Calculated properties

r²SCAN+U run on NiB2S4O16 in No. 15 finished: magnitude of e²qQ/h at the B site = 0.347 MHz, highest zero-field quadrupole resonance frequency of the B nuclei = 0.179 MHz
r2SCAN run on SrZnB2O5 in No. 5 finished: magnitude of e²qQ/h at the Zn site = 31.7 MHz, highest zero-field quadrupole resonance frequency of the Zn nuclei = 9.46 MHz, principal component of the electric field gradient at the boron site = 2.70 ×10²¹ V/m², EFG asymmetry parameter η at the B site = 0.42, magnitude of e²qQ/h at the B site = 2.65 MHz, highest zero-field quadrupole resonance frequency of the B nuclei = 1.36 MHz
r2SCAN run on ZrMnSb2 in No. 12 finished: magnitude of e²qQ/h at the Mn site = 32.4 MHz, highest zero-field quadrupole resonance frequency of the Mn nuclei = 9.18 MHz
r2SCAN run on ZnIn2TiO6 in No. 146 finished: magnitude of e²qQ/h at the Ti site = 15.2 MHz, highest zero-field quadrupole resonance frequency of the Ti nuclei = 3.25 MHz